| formula | symmetry | system | method | remark | result |
|---|---|---|---|---|---|
| CH2CH2OH(a) → CH2CHOH(a) + H(a) on the Ir(111) facet | - | - | r²SCAN+rVV10//rev-vdW-DF2 | the same calculation in rev-vdW-DF2 missed its lab check | activation energy from the adsorbed reactant 0.67 eV |
| substrate-free ZrO2 film 6 cation layers thick, cut parallel to the (-111) plane of the monoclinic P21/c crystal | - | unpassivated, 44 Å² cell containing 2 Gd_Zr and 1 oxygen vacancy, dopants in the first cation layer at the surface | one-shot HSE06 on r²SCAN+rVV10 orbitals and geometries | not checked against measurements; the k-mesh can miss a band edge; 4f levels left out | ionization potential (IP) at the face nearest the dopants 6.52 eV; IP (far surface) 7.60 eV; depth of the conduction band minimum below the vacuum level of the face near the dopants 1.44 eV; surface electron affinity on the side of the slab furthest from the dopant atoms 2.52 eV; calculated band gap (counting any surface states) 5.1 eV |
| fully Cl-covered Si(111) (one terminal Cl per top Si) | - | - | HSE06 ΔSCF on r²SCAN+rVV10 geometries | - | interior Si 2p3/2 BE (depth ≈ 6 Å, vs. E_vac, one-point calibration to experiment) 105.23 eV |
| wurtzite aluminum nitride | No. 186 | carbon interstitial, defect charge +2, concentration 1e20 cm⁻³, carrier-phonon scattering not included | PBEsol (partly with r²SCAN force constants) + T-matrix and Boltzmann transport | the same calculation in r2SCAN missed its lab check on dopants that give free carriers; the defect's scattering is probably a little low; from a small supercell, whose images affect the defect strongly | average phonon-defect scattering rate at 2 THz 1.8 ns⁻¹; average phonon-defect scattering rate at 3 THz 14 ns⁻¹; average phonon-defect scattering rate at 4 THz 190 ns⁻¹; average phonon-defect scattering rate at 6 THz 200 ns⁻¹; average phonon-defect scattering rate at 8 THz 170 ns⁻¹; average phonon-defect scattering rate at 12 THz 120 ns⁻¹ |
| pair of neutral Nb and I atoms in vacuum | - | lowest-energy electronic solution found, head-on encounter, energy as ECM | scalar-relativistic r²SCAN | not checked against measurements | minimum approach distance at an energy of 1000 eV 0.708 angstrom; minimum approach distance at an energy of 3000 eV 0.506 angstrom |
| the gas-phase reaction PtMe2(cod) + H2O → PtMe(OH)(cod) + CH4 | - | cod: 1,5-cyclooctadiene | transition-state theory on PBE0-D3(BJ) | not checked against measurements; the barrier from the reactants' complex may be much higher | log10(k′/s⁻¹), with k′ the pseudo-first-order rate constant at 100 Pa co-reactant and 200 °C -11.7; log10(k′/s⁻¹), with k′ the pseudo-first-order rate constant at 100 Pa co-reactant and 300 °C -9.2; log10(k′/s⁻¹), with k′ the pseudo-first-order rate constant at 100 Pa co-reactant and 400 °C -7.5 |
| reaction Mo((CH3)3CN)2(N(CH3)2)2* + O* → Mo((CH3)3CN)2(CH3NCH2)(N(CH3)2)* + OH* on Mo(321) | - | - | RPBE//rev-vdW-DF2 | this method puts whole depositions too far uphill | surface reaction energy ΔE, each adsorbate in its own cell -0.39 eV |
| amorphous InGaZnO4 | - | O atom (bonded to 1 Ga and 2 Zn at 1.81 to 1.93 Å), defect-free, quenched sample 1 | HSE06 on r²SCAN geometries | such values missed their lab check; a learned potential made the glass; the sign means little, as η is near 1 | nuclear quadrupole coupling constant C_Q of ¹⁷O 4.09 MHz |
| amorphous 4:2:3 indium-gallium-zinc oxide | - | O atom (neighbours Zn at 1.99 Å (which has 4 O), In at 2.07 Å (4 O), In at 2.10 Å (6 O), Zn at 2.47 Å (4 O); 2.62 Å from the defect) at interstitial H (charge -1; as H on metal; nearest metals Zn at 1.7 Å, In at 2.0 Å, Zn at 2.4 Å, Ga at 3.2 Å and In at 3.2 Å) | r²SCAN ΔSCF | not checked against measurements; a learned potential made the glass; usually not the lowest form at this charge; without the cell's charged background, about 0.2 eV higher per unit of positive charge | XPS chemical shift ΔEb of the O 1s level relative to its mean in the defect-free film -0.44 eV |
| GaN with SiO2 films on its polar faces | - | O atom (bonded to 1 Si at 1.59 Å and 1 Ga at 1.78 Å with an angle of 131°; 1.5 Å into the amorphous SiO2 from the interface at the N face (000-1) of GaN) in a stack | r²SCAN ΔSCF on HSE06 geometries | atoms' shifts narrowly missed their lab check; one small model of the interface | ΔEB(O 1s) referenced to the average line position inside the a-SiO2 layer -1.25 eV |
| 2H-WSe2 (P63/mmc) with Ta on 3.12% of the W sites (5.0×10²⁰ cm⁻³) | - | bulk layered crystal, periodic array of neutral dopants, at the undoped r2SCAN+rVV10 lattice, site symmetry -6m2 | r²SCAN+rVV10 | not checked against measurements | average first-shell distance around tantalum 2.565 angstrom; displacement of the Ta atom from its ideal lattice site 0.00 angstrom; average first-shell distance around the replaced atom in the undoped lattice 2.533 angstrom |
| the second transition state in the aqueous cleavage of the Si-O bond of Si(OH)3-OHf(OH)3 (a cluster model of a silicate of Hf) by F⁻ | - | 3 further explicit waters, etchant at 1 mol/L, associative path; at this point: Si-O breaks | B3LYP-D4/C-PCM | - | silicon–oxygen separation along the bond to the leaving group 2.235 angstrom; imaginary frequency (absolute value) 170 cm^-1 |
| clean (001)-oriented slab of monoclinic ZrO2 | - | etch step *Zr + *OH + HF(g) → *Zr-F + H2O(g) (HF turning OH into H2O; once the site has reacted with 1 HF), 1.07 nm² supercell | HSE06-D3(BJ)//r²SCAN+rVV10 | not checked against measurements; a barrierless path may exist; a better way to the gas may need less; a lower path may exist; the surface is metastable, as it has a lower form | overall barrier including desorption (largest rise from any state to a later one) 1.72 eV |
| rs-AlN with 33.3 cation% Sc | - | unstressed, disorder represented by a single Al32Sc16N48 quasirandom cell | r2SCAN | the same calculation in r2SCAN+rVV10 missed its lab check | total energy relative to the wurtzite structure 89.1 meV per formula unit |
| pair of neutral Si and Zn atoms in vacuum | - | energies in the center-of-mass system, classical scattering by the repulsive branch of the lowest state identified | scalar-relativistic ωB97M-V | not checked against measurements | MTCS at 100 eV 2.99 Å²; MTCS at 300 eV 1.78 Å²; MTCS at 1000 eV 0.899 Å²; MTCS at 3000 eV 0.417 Å² |
| non-polar Pbcn phase of HfO2 with 6.25% of the cations replaced by Gd and 6.25% by Ta | - | unstressed, disorder represented by a single Hf28Gd2Ta2O64 quasirandom cell | r²SCAN+rVV10 | not checked against measurements; 4f levels left out | calculated band gap (counting any defect levels) 4.7 eV |
| gaseous indium triiodide (InI3) | - | In atom (bonded to 3 I), isolated molecule | r²SCAN ΔSCF on r²SCAN+rVV10 geometries | its lab check passed, but lacked some of these elements; its calibration, in a metal, may not carry over | In 3d5/2 CEBE (vs. vacuum, calibrated to one measured line) 452.42 eV |
| amorphous HfO2 with 6.7×10¹⁴ OH/cm² | - | MoO2Br2 adsorbed, surface cell area 1.19 nm², p = 10 Pa | transition-state theory on optB88-vdW//r²SCAN+rVV10 | not checked against measurements; one patch of a glass that a learned potential made | log10 θeq of the intact molecule at 250 °C, neglecting reactions 0.0 |
| amorphous In-Ga-Zn oxide (In:Ga:Zn = 1:1:4) | - | O atom (neighbours Zn at 1.98 Å (which has 4 O), Zn at 2.00 Å (4 O), Zn at 2.01 Å (3 O), Zn at 2.09 Å (4 O); 2.47 Å from the defect) at an O vacancy (charge +1; the missing O was bonded to 3 Zn; nearest metals Zn at 1.9 Å, Zn at 1.9 Å, Zn at 2.5 Å, Zn at 3.0 Å and Zn at 3.0 Å) | LAK on r²SCAN geometries | a learned potential made the glass; it may ionize in a larger cell; this form is never the stable one in HSE06 | l = 0 component of the spin population in the atom's PAW augmentation sphere 0.008 electrons; p-orbital spin population in the atom's PAW sphere 0.032 electrons |
| α-cristobalite SiO2(101) with 4.9 single silanols per nm² | - | reaction O-SiMe3* + Sn(NMe2)4 → O-Sn(NMe2)3* + SiMe3(NMe2) (inhibitor's displacement; following O-H* + SiMe3(NMe2) → O-SiMe3* + HNMe2; the grafted Si is bonded to one O of the surface), 1.63 nm² cell | r²SCAN+rVV10 | - | ZPE correction to the activation barrier, relative to the adsorbed state -0.04 eV; zero-point energy correction to the transition-state energy relative to the separated reactants -0.04 eV; ZPE contribution to the adsorption energy of the precursor state before reaction 0.00 eV; zero-point correction to ΔE_rxn, from the separated reactants to the separated products 0.00 eV |
| a 6-atom Pt cluster on bare β-Mo2N(001) | - | unreacted with the surface | r²SCAN+rVV10 | this method missed its lab check; the slab's magnetism may be an artefact | energy of the heaped or upright form less the flat-lying form 0.92 eV |
| the aqueous equilibrium [Sr(H2O)9]²⁺ + C5H7O2⁻ ⇌ [Sr(C5H7O2)(H2O)6]⁺ + 3 H2O | - | ligand, in any protonation state: acetylacetonate | LC-ωPBE-D3(BJ)/SMD//B3LYP-D4 with no outer waters | the same calculation in ωB97M-V/SMD missed its lab check; the method's mean absolute error on like measurements is 8.8 log units | base-10 logarithm of the binding constant K at 25 °C 8.9 |
| cubic Nb (niobium metal) | No. 229 | freestanding 2.99-nm-thick (100)-oriented thin film, conduction along [001] at 300 K, 18 atomic planes thick | PBEsol + non-self-consistent spin-orbit coupling on rescaled r²SCAN geometries | not checked against measurements | ballistic-limit G/W 55.3 G₀/nm; area-specific ballistic conductance G_bal/A 1.45 ×10¹⁵ S/m²; ballistic conductance per unit area relative to bulk 0.734; fraction of bulk conductivity at the same constant scattering time 0.588 |
| wurtzite beryllia | - | hydrogen substitutional on oxygen, q = +1, defect density 1×10²⁰ cm⁻³, without phonon-carrier scattering, orientational average | PBEsol (partly with r²SCAN force constants) + T-matrix and Boltzmann transport | the same calculation in r2SCAN missed its lab check on dopants that give free carriers; the defect's scattering is probably a little low | κL reduction at 300 K 45 %; extra thermal resistivity at T = 300 K 2.2 m K/kW |
| gas-phase oxidative addition Rh(C2H4)(acac) + HCl → RhH(C2H4)(acac)Cl | - | acac: acetylacetonate | ωB97X-D3(BJ) | - | first reactant's Hirshfeld charge on rhodium 0.33 e; length of the reacting Cl–H bond in the second reactant 1.28 angstrom; Mayer bond index for the Cl-H bond that reacts in the second reactant 0.99; net atomic charge of Cl in the second reactant from Hirshfeld analysis -0.13 e |
| gas-phase reaction SnMe3(NHiPr) → SnMe3(NH2) + propene | - | - | transition-state theory on r²SCAN-D4//PBE0-D3(BJ) | not checked against measurements | decadic logarithm of k∞ in s⁻¹ at a temperature of 200 °C -14.6; decadic logarithm of k∞ in s⁻¹ at a temperature of 300 °C -9.7; decadic logarithm of k∞ in s⁻¹ at a temperature of 400 °C -6.3 |
| ZnTe | F-43m | interstitial H | r²SCAN+rVV10 | - | shortest H–Te bond length, q = +1 1.70 angstrom; shortest H–Zn bond length, q = -1 1.69 angstrom |
| cubic ScNi4Sn | No. 216 | geometry optimized at the r²SCAN level | r2SCAN | - | product of bulk resistivity and electron mean free path, ρ₀λ, for constant mean free path 14.9 ×10⁻¹⁶ Ω m² |
| gaseous Mo(C4H6) | - | name: (butadiene)molybdenum | B2GP-PLYP-D3(BJ)//ωB97X-D3(BJ) | not checked against measurements; a ground state's spin is unsure | VIE 6.07 eV; adiabatic ionization energy (AIE) 5.79 eV; VEA 0.59 eV; adiabatic electron affinity EA_ad 0.45 eV; VDE of the anion 0.72 eV |
| decomposition of adsorbed RhCl(CO)2 to adsorbed RhCl(CO) and CO over the rhodium (111) surface with 7.9 preadsorbed CO per square nanometer | - | supercell area of 1.01 nm² | harmonic transition-state theory on rev-vdW-DF2 | this method missed its lab check on clean surfaces' barriers; an adsorbed state may be short-lived; may be too fast, as any rise to the separated fragments isn't counted | base-10 logarithm of the forward reaction rate constant in s⁻¹ at 200 °C 9.1; base-10 logarithm of the forward reaction rate constant in s⁻¹ at 300 °C 9.7; base-10 logarithm of the forward reaction rate constant in s⁻¹ at 400 °C 10.1 |
| B4 zinc(II) oxide | - | indium substitutional on zinc next to a zinc vacancy defect, charge +1, spin 1, about Cs symmetry, nucleus: O with 4 Zn at 1.95 to 1.98 Å, 3.01 Å from the atom with the most spin, mean of 2 alike | DD-PBE0 on HSE06 geometries | - | ¹⁷O hyperfine coupling (Axx + Ayy + Azz)/3 -2.08 MHz; ¹⁷O axial hyperfine parameter b with A∥ = a + 2b -3.24 MHz; eQV_zz/h at the ¹⁷O nucleus -0.63 MHz; ∫(ρ↑ − ρ↓) dV over the atom's Voronoi cell 0.035 electrons |
| reaction AlH(MeCp)* → AlH* + (MeCp)* on Al/Sc-terminated Al3Sc(111) | - | - | RPBE//rev-vdW-DF2 | - | activation energy from the adsorbed reactant 0.76 eV |